DFT results

## orthorhombic YCu₄Ga [Cmmm]
PET-OMat-S (machine-learned potential) results
atomic volume: 15.4 Å3/atom

## CaNiO3 [Pm-3m]
MACE-MPA-0 (machine-learned potential) results
atomic volume: 11.0 Å3/atom

## trigonal ordered In₀.₅Ga₀.₂₅Al₀.₂₅N [P3m1]
GGA-PBEsol results
atomic volume: 13.2 Å3/atom

## CuCr5Se8 [F-43m], +1.2% biaxial strain in the (001) plane
MACE-MPA-0 (machine-learned potential) results
atomic volume: 21.2 Å3/atom

## cubic ordered K₀.₅Rb₀.₅UO₃ [Fm3̄m], +1% uniaxial strain along [111]
GGA-PBEsol results
atomic volume: 15.9 Å3/atom

## tetragonal FeCo₃ [I4/mmm]
r²SCAN+rVV10 results
atomic volume: 10.9 Å3/atom

## tetragonal Fe₂Ni₃Cu [P4/mmm], -0.75% biaxial strain in the (110) plane
EAM (force field) results
atomic volume: 11.3 Å3/atom

## C6Cl6 [P21/c]
HSE06+D3 results
atomic volume: 20.7 Å3/atom